Computed values

DFT-HSE06 predicts that rhombohedral Zn3FeInO6 (zinc iron indium oxide) in R3m has a largest sphere-integrated Fe moment magnitude of 3.85 μB and a largest sphere-integrated O moment magnitude of 0.10 μB.
DFT-r2SCAN predicts that orthorhombic Ru2InP (ruthenium indium phosphide) in Pmmn has a ⟨ε2^inter⟩ (800–2500 nm) of 20.
r2SCAN+rVV10 predicts that triclinic Tl2ReBr6 (thallium rhenium bromide) in P-1 has a hole mass 2° off [01−1] of 1.3 m_e, a hole effective mass mh* at 13° from the (100) normal of 12 m_e and a hole mass 13° off [011] of 13 m_e.
DFT-r2SCAN predicts that triclinic C15H10BrClO3S in P-1 has a band gap Eg neglecting spin-orbit coupling (r2SCAN) of 3.31 eV.
DFT-r2SCAN gives tetragonal intermetallic CaSc2Au3 in P4/mmm a λ_dip (reflectance) of 520 nm and a reflectance at the local minimum of the reflection spectrum of 32 %.
DFT-HSE06 predicts that Li2TlLaO4 in I-42m has a calculated bandgap of 3.17 eV.
r2SCAN+rVV10 predicts that monoclinic CuMgScTe3 (copper magnesium scandium telluride) in P21/m has an average volume of copper atoms by Bader partitioning of 14.5 Å3, an average volume of magnesium atoms by Bader partitioning of 7.2 Å3, an average volume of scandium atoms by Bader partitioning of 11.7 Å3 and an average volume of tellurium atoms by Bader partitioning of 39.2 Å3.
DFT-HSE06 gives orthorhombic intermetallic Au5Zn2In in Cmmm a calculated bandgap of 0.00 eV.
DFT-r2SCAN predicts that hexagonal intermetallic Zr2V3Ru in P63/mmc has a compression modulus of 162 GPa.
DFT-r2SCAN predicts that orthorhombic intermetallic SrPt3Al5 in Cmcm has an E_form of -0.98 eV atom⁻¹.
DFT-r2SCAN gives tetragonal intermetallic FeGa5 in I4/mcm a magnetic moment per atom of 0.27 Bohr magnetons per atom.
DFT-r2SCAN predicts that tetragonal intermetallic Mn2AgAl3 in P4/mmm has a d ln μ/d ln V of the magnetic moment μ of 1.08 and a B of 101 GPa.
DFT-r2SCAN gives hexagonal Sc10Ga3Ge3 (scandium gallium germanide) in P-62m an E_form of -0.76 eV atom⁻¹.
DFT-r2SCAN predicts that Sc3Ag2Zn4 in C2/m has a principal EFG component Vzz at the Ag site of 13.3 ×10²¹ V/m² and an Ag quadrupolar asymmetry parameter ηQ of 0.01.
DFT-r2SCAN gives orthorhombic NaRhGeO4 in Imma an electron effective mass of 0.87 m_e.
DFT-r2SCAN gives orthorhombic ZnPuO4 (zinc plutonium oxide) in Pnc2 a Pu–O nearest-neighbor distance of 1.86 Å and a Zn–O nearest-neighbor distance of 1.96 Å.
DFT-r2SCAN predicts that monoclinic intermetallic CaGa4 in C2/m has a volume of 19.9 A^3/atom.
DFT-r2SCAN gives cubic intermetallic NbFe4In in F-43m a L* of 79, an a* value of -1, a CIELAB b* of 2 and a CIE 1976 a,b chroma of 2.
DFT-r2SCAN predicts that the 193Ir nuclear gamma resonance (NGR) spectrum of tetragonal CaIrPtSi2 (calcium iridium platinum silicide) in I-4m2 has an Ir Mössbauer isomer shift with respect to iridium metal of -0.32 mm/s.
DFT-r2SCAN gives orthorhombic intermetallic LaGdNi4In2 in Pmm2 a number of 5d electrons per lanthanum atom in filled states of 2.4, an occupied La 5d band center relative to the Fermi level of -2.55 eV, a number of 4f electrons per lanthanum atom in filled states of 0.2, an occupied La 4f band center relative to the Fermi level of -1.71 eV, a number of 5d electrons per gadolinium atom in filled states of 2.2 and an occupied Gd 5d band center relative to the Fermi level of -2.55 eV.
DFT-r2SCAN gives orthorhombic BaCu4Ge2 (barium copper germanide) in Cmmm a λ_dip (reflectance) of 680 nm and a reflectance at the local minimum of the reflection spectrum of 48 %.
DFT-r2SCAN predicts that Sc6InP2Se3 in C2/m has an optical dielectric constant (real part, 633 nm) of 1.2 and an imaginary relative permittivity (2nk) at 633 nm of 10.
r2SCAN+U predicts that monoclinic Tl3Ni2PaO6 (thallium nickel protactinium oxide) in C2/m has a number of 6d electrons per protactinium atom in filled states of 1.7, a centre of gravity of the occupied Pa 6d states with respect to the top of the valence band of -3.96 eV, a number of 5f electrons per protactinium atom in filled states of 1.6, a centre of gravity of the occupied Pa 5f states with respect to the top of the valence band of -2.02 eV, a number of 2p electrons per oxygen atom in filled states of 4.9 and a centre of gravity of the occupied O 2p states with respect to the top of the valence band of -2.46 eV.
DFT-HSE06 predicts that Cd4SeS3 in R3m has a calculated bandgap of 1.71 eV.